α-quartz SiO2 (space group P3221), F on O's site next to Hf on Si's site, charge -1
functional: r2SCAN
Bader charge of Si (one atom 4.1 Å from the defect's centre): 3.22 e

bare Si(100), with buckled dimers (p(2×2)), surface Si atom (bonded to 3 Si, and to C of the adsorbate; 0.3 Å below the adsorbate-free surface's top heavy atom) beside reacted AlMe2(OiPr) (split into C4H10AlO (on Si) and CH3 (on Si)), coverage 0.85 per nm²
functional: r2SCAN on r2SCAN+rVV10 geometries
remark: other products may be lower
Bader charge of Si (ground state): 0.81 e
Bader charge of Si (with the core hole, counting its charge): -0.62 e

disilicon dinitride oxide (space group Cmc2_1), pair made of an O-on-N antisite defect and a Si-site vacancy, net charge -3 e
functional: r2SCAN
Bader charge of Si (one atom 4.3 Å from the defect's centre): 3.11 e

a-Si3N4 surface at coverages of 4.3 nm⁻² for NH2 and 4.3 nm⁻² for NH, surface Si atom (bonded to 4 N, and to O of the adsorbate; 1.7 Å below the adsorbate-free surface's top heavy atom) beside intact adsorbed MeCHO, adsorption density 0.86 nm⁻²
functional: r2SCAN on r2SCAN+rVV10 geometries
remark: one small patch, and a learned potential made the glass; the surface is metastable, as it has a lower form; at best metastable, as a reacted form is lower
Bader charge of Si (ground state): 3.08 e
Bader charge of Si (with the core hole, counting its charge): 2.93 e

4H-silicon carbide, pair made of F substituting for C and a C-site vacancy, 4H phase, q = -1, C lattice site with 4 C–Si distances of 1.89 Å
functional: r2SCAN
Bader charge of Si (one atom 3.1 Å from the defect's centre): 2.74 e
Bader charge of Si (one atom 3.2 Å from the defect's centre): 2.70 e
Bader charge of Si (one atom 3.3 Å from the defect's centre, the lower in value of 2 sorts there): 1.72 e
Bader charge of Si (one atom 3.3 Å from the defect's centre, the higher in value of 2 sorts there): 2.85 e
Bader charge of Si (one atom 3.5 Å from the defect's centre): 2.68 e
Bader charge of C (one atom 3.6 Å from the defect's centre): -2.75 e

adsorbate-free Ir (111) facet, Si atom (in C3H9Si; bonded to 3 C, and to Ir of the surface) of the adsorbed product of the step SiHMe3 → SiMe3* + H*, adsorption density 0.98 nm⁻²
functional: r2SCAN on r2SCAN+rVV10 geometries
remark: the product may have lower forms
Bader charge of Si (ground state): 2.54 e
Bader charge of Si (with the core hole, counting its charge): 1.43 e
adsorbate's gain of Bader electrons with the core hole (which overstates the charge transfer): 1.03

uncovered (111) face of CoSi2 with a terminal silicon–cobalt–silicon trilayer, surface Si atom (bonded to 3 Co and 2 Si, and to N of the adsorbate; level with the adsorbate-free surface's top heavy atom; one of 2 alike) beside reacted Sn(NMe2)4 (split into C6H18N3Sn (on Co and Si) and C2H6N (on Si)), adsorption density 0.91 nm⁻²
functional: r2SCAN on r2SCAN+rVV10 geometries
remark: other products may be lower
Bader charge of Si (ground state): 0.96 e
Bader charge of Si (with the core hole, counting its charge): 0.09 e

bare NiSi(010), in the setting Pnma, whose b is the shortest axis, surface Si atom (bonded to 4 Ni and Si, and to C of the adsorbate; 0.1 Å above the adsorbate-free surface's top heavy atom) beside reacted CF3 (split into CF2 (on Si) and F (on Si)), coverage 0.89 per nm²
functional: r2SCAN on r2SCAN+rVV10 geometries
remark: the thin slab distorts; the surface is metastable, as it has a lower form; other products may be lower
Bader charge of Si (ground state): 0.86 e
Bader charge of Si (with the core hole, counting its charge): -0.08 e